Computed values

amorphous InGaZnO_x (In/Ga/Zn molar ratio 2/3/1), O atom (bonded to 1 In, 1 Ga and 1 Zn at 1.82 to 2.09 Å), quenched structure 5, no defects | HSE06 on r2SCAN geometries (remark: such values missed their lab check; a learned potential made the glass) | ¹⁷O quadrupolar coupling constant C_Q: 5.64 MHz
monoclinic hafnium dioxide in No. 14, (N$_\text{O}$ + Ti$_\text{Hf}$) complex, charge +3, on the O site with 3 Hf at 2.04 to 2.14 Å, atom: Ti with 6 O at 1.91 to 2.51 Å and 1 N at 1.99 Å, part of the defect | HSE06 ΔSCF on r2SCAN geometries (remark: such values missed their lab check, which had only other elements) | Ti 2p core-level shift with respect to Ti_Hf in the 0 charge state: 0.04 eV
Mo(110), with half a layer of O in threefold hollows (2×1), surface Mo atom (bonded to O and 10 Mo, and to 2 C of the adsorbate; 1.0 Å below the adsorbate-free surface's top heavy atom) beside intact adsorbed tricarbonyl(1,3-cyclohexadiene)ruthenium, coverage 0.89 per nm² | r2SCAN on r2SCAN+rVV10 geometries (remark: a bond of the surface opens) | ground-state Bader charge of Mo: 0.81 e | q$_{Bader}$(Mo) with the core hole (hole charge included): 0.33 e
(0001) surface of α-Al$_2$O$_3$, hydroxylated with 15.3 bridging OH per nm², reaction O-AlMeCl* + H2O2 → O-AlCl(OMe)* + H2O (oxidant's insertion; following O-H* + AlMe2Cl → O-AlMeCl* + CH4; the grafted Al is bonded to one O and two OH of the surface), lateral cell size 1.37 nm² | transition-state theory on r2SCAN+rVV10 (remark: not checked against measurements; a structure isn't fully relaxed) | decadic logarithm of the rate of passage over the barrier (s⁻¹ per empty site) starting from gas at 1 Torr and 100 °C: 4.9 | decadic logarithm of the rate of passage over the barrier (s⁻¹ per empty site) starting from gas at 1 Torr and 200 °C: 3.9 | decadic logarithm of the rate of passage over the barrier (s⁻¹ per empty site) starting from gas at 1 Torr and 300 °C: 3.4 | decadic logarithm of the rate of passage over the barrier (s⁻¹ per empty site) starting from gas at 1 Torr and 400 °C: 3.0 | base-10 log of the elementary-step rate constant, in s⁻¹, from the adsorbed initial state at 100 °C: 6.1 | base-10 log of the elementary-step rate constant, in s⁻¹, from the adsorbed initial state at 200 °C: 7.5